First-principles data

When bond scission in a free YBr2(NH2) molecule to form YBr2 and NH2 is calculated with ωB97M-V//ωB97X-D3(BJ) (remark: not checked against measurements), the D_0 is 4.40 eV.
We ran HSE06 ΔSCF on r²SCAN+rVV10 geometries on an F atom (bonded to Si of the surface; accepting an H bond from F) of reacted XeF2 (split into Xe (with no bond to the surface), F (on Si) and HF (with H from the slab, with no bond to the surface)) on H/Si(111) (1 ML, one H on each top Si) (coverage 0.87 per nm²) (remark: not checked against measurements; other products may be lower) and found that its ΔEB(F 1s) relative to Xe-bonded F in XeF2 gas is -0.61 eV.
We ran GGA-PBEsol on polar o-HfO2 with 6.25% of the cations replaced by Si ((111) film at -2% biaxial strain, one quasi-random Hf30Si2O64 cell, single domain, axis 1 the long one and 3 along the polarization as counted from fluorite) (remark: not checked against measurements) and found that its piezoelectric strain coefficient d33,f of a clamped thin film, normal to the film plane is -9.30 pm/V.
We ran rev-vdW-DF2 on the reaction PH3* → PH2* + H* on Ru(0001) (remark: this method missed its lab check; the saddle is mainly another motion than the bond's breaking) and found that its barrier height from the adsorbed reactant to the transition state is 0.06 eV and its transition-state energy relative to the gas-phase reactant is -1.58 eV.
When inward hopping of N at the Mo (110) facet (the most weakly bound atom of an adsorbed layer of 5.3 N atoms/nm² (3 per cell), with the others left on the surface, from its most stable site on the surface to that up to 2.15 Å deep) is calculated with rev-vdW-DF2 (remark: not checked against measurements), the overall activation energy (no ZPE) is 2.10 eV, the ΔE_ZPE (transition state minus initial state) is -0.02 eV and the ν0(300 °C) is 7e+12 s⁻¹.
We ran HSE on substitutional Ag on the Hf site in ferroelectric orthorhombic hafnium oxide (remark: less sure for a partly filled d or f shell; the host's gap may be too narrow) and found that its charge-state transition level (0/-) referenced to the VBM is 1.14 eV, its charge-state transition level (0/-) under the CBM is 4.93 eV, its charge-state transition level (-/2-) referenced to the VBM is 1.84 eV, its charge-state transition level (-/2-) under the CBM is 4.23 eV, its charge-state transition level (2-/3-) referenced to the VBM is 2.98 eV and its charge-state transition level (2-/3-) under the CBM is 3.10 eV.
When a stack of α-In2Se3 (fourfold side up), α-In2Se3 (fourfold side down) and α-In2Se3 (fourfold side down) (bottom to top) in AcBbA CbBaC AbBcA stacking (sites lettered from the bottom, anions in capitals) is calculated with rev-vdW-DF2 (remark: not checked against measurements; rough, as the gap is nearly or fully closed), the interlayer distance between the facing atomic planes of layers 1 and 2 from the bottom is 2.950 Å and the interlayer distance between the facing atomic planes of layers 2 and 3 from the bottom is 2.967 Å.
We ran r²SCAN-D4//ωB97X-D3(BJ) on gaseous MoH4 (name: molybdenum tetrahydride) (remark: the singlet is spin-contaminated, so the true gap is probably about twice this) and found that its ΔE(triplet → singlet) excluding zero-point energy is 0.55 eV.
When SiH4/Ge(100)-(2×1)-H (one H bonded to each dimer atom) (coverage 0.78 per nm², intact) is calculated with RPA+rSE@PBEsol//r²SCAN+rVV10 (remark: not checked against measurements), the adsorption energy E_ads (negative = exothermic) is -0.23 eV.
We ran ωB97X-D3(BJ) on gaseous MoO2(NEtMe) (name: (ethylmethylamido)dioxomolybdenum) and found that its zero-point energy is 3.203 eV.
When an O atom (bonded to 2 In and 1 Zn; 3.63 Å from the defect) at an O vacancy (charge +2; the missing O was bonded to 1 Ga and 2 Zn; nearest metals Ga at 2.0 Å, Zn at 2.1 Å, Zn at 2.7 Å, Ga at 3.1 Å and Ga at 3.1 Å) in melt-quenched amorphous InGaZnO4 (quench rate 3 K/ps) is calculated with HSE06 on r²SCAN geometries (remark: such values missed their lab check; a learned potential made the glass; the structure isn't a minimum in HSE06; includes a lasting rearrangement of the glass), the C_Q(¹⁷O) is 4.99 MHz.
We ran ωB97M-V//ωB97X-D3(BJ) on gaseous MoO2I (name: iododioxomolybdenum) (remark: not checked against measurements; spin-contaminated; probably a little low, as the bonds to iodine come out too short) and found that its vertical first electron affinity is 2.33 eV.
When substitutional Si on the S site in 2H-molybdenum disulfide is calculated with r²SCAN+rVV10, the Si–Mo nearest-neighbour bond length for charge 0 is 2.46 Å, the magnitude of the Si displacement from its lattice site for defect charge 0 is 0.19 Å, the Si–Mo nearest-neighbour bond length for charge -1 is 2.46 Å and the magnitude of the Si displacement from its lattice site for defect charge -1 is 0.10 Å.
When an O atom (bonded to 1 In and 3 Zn; 3.30 Å from the defect) at an O vacancy (charge 0; the missing O was bonded to 1 In and 3 Zn; nearest metals Zn at 1.7 Å, In at 1.9 Å, Zn at 2.1 Å, Zn at 2.4 Å and Zn at 3.2 Å) in In-Zn-O in the amorphous phase (In:Zn at. ratio 1:3) is calculated with r²SCAN (remark: such values missed their lab check; a learned potential made the glass; it may ionize in a larger cell), the C_Q(¹⁷O) is -2.44 MHz and the quadrupolar asymmetry parameter ηQ is 0.39.
We ran r²SCAN+rVV10 on an individual cobalt adatom on the surface of monolayer 1T-HfS2 (remark: this method missed its lab check on barriers; may depend on the cell and k-mesh; assumes that the spin changes freely along the path) and found that its hopping diffusion barrier E_hop along the lowest-barrier direction is 0.850 eV.
When an added W atom in a-Zr41Si11N48 (relaxed from the largest voids, mean over sites) is calculated with RPBE on r²SCAN geometries (remark: the same calculation in r2SCAN missed its lab check; a learned potential made the glass; single hops understate the barrier to diffusion), the Em of the easiest single hop is 1.39 eV and the E_sol at the saddle point of the easiest hop, referenced to bulk W is 3.06 eV.
When one CH4 molecule in hydrogenated amorphous carbon (a-C:H, 36 at.% H, C96H54 cell) is calculated with PBE0-D3(BJ) on r²SCAN+rVV10 geometries (remark: not checked against measurements; the glass is a bond-switching model), the solution energy E_sol at the lowest-energy site (gas-phase reference, negative = bound, median over 5 simulation cells) is -0.29 eV.
When a free-standing (001) slab of nonpolar orthorhombic (Pbcn) Hf0.5Zr0.5O2 with 6 cation layers (indexed on a 5.0 × 5.7 × 5.2 Å cell, Hf and Zr in alternate planes, with 2 H2O taken up on each face per 28 Å² cell) is calculated with HSE06 on r²SCAN+rVV10 geometries (remark: not checked against measurements; sensitive to the arrangement of H; the k-mesh can miss a band edge), the average ionization potential of the two surfaces is 7.79 eV, the average electron affinity (EA) of the top and bottom surfaces is 1.67 eV and the theoretical band gap (counting any surface states) is 6.1 eV.
When substitutional Ni on the Al site in aluminum nitride (in its lowest form at each charge) is calculated with r²SCAN (remark: not checked against measurements), the relaxation volume for q = -2, EF at the VBM is 5.5 Å^3, the trace of the relaxation volume tensor for q = -2, EF at the CBM is -8.0 Å^3, the formation energy shift per percent of tensile biaxial (001) strain, q = -2, at EF = EV is -313 meV/% and the dE^f/dε under [100] uniaxial tension, charge state -2, EF = EV is -112 meV/%.
When the gas-phase dissociative ionization e⁻ + GeMe2F → GeMe2 + F⁺ + 2 e⁻ is calculated with PBE0-D3(BJ)//ωB97X-D3(BJ) (remark: not checked against measurements; a structure keeps a stray imaginary mode), the Eth (thermochemical, 0 K) is 21.78 eV.
We ran PBE0-D3(BJ)/SMD//B3LYP-D4 on the H2O + GaCl2(AsH2)(H2O) reaction yielding AsH3 + GaCl2(OH)(H2O) in water (undissociated molecules at 1 mol/L in pure water, no explicit solvent) (remark: checked against only a few measurements) and found that its ΔG_rxn at 25 °C is 12.9 kJ mol⁻¹.
When one S atom on defective freestanding ML h-BN (single V_N) (the relaxed defect's two sides differ, and one is called the upper) is calculated with RPBE-D3(0) on r²SCAN+rVV10 geometries (remark: r2SCAN+rVV10 missed the one such barrier measured; only between two bound sites, not for getting free; leaving the opening costs more; partly strain, at r2SCAN+rVV10's lattice constant), the barrier to pass through the sheet from where it lands (from above) is 2.12 eV and the barrier to pass through the sheet from where it lands (from below) is 2.12 eV.
We ran PBE0-D3(BJ)/SMD//B3LYP-D4 with no outer waters and a literature proton hydration energy on the redox pair [IrCl3(H2O)3]⁺/[IrCl3(H2O)3]⁰ (aqueous, n = 1) (remark: the same calculation in ωB97M-V/SMD missed its lab check; the method's mean absolute error on like measurements is 0.38 V) and found that its standard electrode potential vs SHE is 1.72 V.
We ran harmonic transition-state theory on RPBE//rev-vdW-DF2 on the reaction CHNH* → CH* + NH* on Al-terminated γ-TiAl(110) and found that its log10 k_fwd (s⁻¹) at 200 °C is 9.7, its log10 k_fwd (s⁻¹) at 300 °C is 10.4, its log10 k_fwd (s⁻¹) at 400 °C is 10.9 and its log10 of the backward rate constant in site⁻¹ s⁻¹ at 300 °C and unit coverages is -1.7.
We ran ωB97X-D3(BJ) on gaseous Ru(EtCp)(dmpd)⁻ (doublet, rearranged, anion of: (2,4-dimethylpentadienyl)(ethylcyclopentadienyl)ruthenium (DER)) (remark: the ion is at best metastable) and found that its Ru Hirshfeld charge is 0.28 e and its Ru Hirshfeld spin population is 0.68.
We ran ωB97M-V//ωB97X-D3(BJ) on the gas-phase dissociation SnCl3(NEtMe)⁺ → SnCl2(NEtMe) + Cl⁺ (remark: not checked against measurements; the ion is at best metastable) and found that its dissociation energy D_0 is 8.10 eV.
When the etch step (*N)2SiF2 + HF(g) → (*N)SiF3 + *NH (HF breaking the Si-N back bond; once the site has reacted with 1 HF; the site also has a dative bond to *NH2) on F/NH-terminated β-Si3N4(0001) (6.0 F/nm², 6.0 NH/nm²) (1.50 nm² cell) is calculated with HSE06-D3(BJ)//r²SCAN+rVV10 with a ωB97M-V cluster correction (remark: r2SCAN+rVV10 missed its lab check on barriers), the transition-state energy minus the sum of the isolated reactant energies is 0.73 eV.
When Cl atom loss from gaseous SbOCl to form SbO is calculated with CCSD(T)//ωB97X-D3(BJ) (remark: not checked against measurements), the D_0 is 3.38 eV.
When the elementary step SiClF2* + * → SiF2* + Cl* on tetragonal MoSi2(112) with Si termination is calculated with rev-vdW-DF2 (remark: not checked against measurements), the energy of reaction with all species adsorbed separately is -0.16 eV.
We ran transition-state theory on rev-vdW-DF2//r²SCAN+rVV10 on bis(ethylcyclopentadienyl)ruthenium adsorbed on a full inhibitor layer of HCOOH (bound by HCOOH + OH* → CHO2* + H2O; 1.4 per nm²) on model SiOCH: methylated a-SiO2, 2.8 Si-CH3 nm⁻², 1.4 OH nm⁻² (1.45 nm² cell, gas at 10 Pa) (remark: not checked against measurements; one patch of a glass that a learned potential made; the slab may have a lower form; with estimated vibrations) and found that its log10(equilibrium coverage) of the molecularly adsorbed species at 250 °C, as a fraction of sites and with reactions neglected is -9.3.
We ran r²SCAN+rVV10 on a free-standing (211) film of 5 cation layers cut from antipolar orthorhombic (Pbca) ZrO2 (indexed on a 10.1 × 5.3 × 5.1 Å cell, at +3% biaxial strain, bare) (remark: not checked against measurements) and found that its surface energy (mean of both faces, relative to the equally strained crystal) is 1.5 J/m2, its energy difference ΔE relative to the undeformed monoclinic (P21/c) bulk crystal is 551.3 meV per cation, its energy of the equally strained parent crystal relative to the unstrained bulk monoclinic (P21/c) phase is 89.2 meV per cation and its abs. face-to-face vacuum-level offset is 0.00 eV.
When an isolated system of one neutral tin atom and one neutral cesium atom (lowest electronic state found, spin-unrestricted) is calculated with scalar-relativistic LDA (remark: unlike r2SCAN's), the number of spin-up minus spin-down electrons with the atoms 0.35 Å apart is 1 and the number of spin-up minus spin-down electrons with the atoms 2.6 Å apart is 1.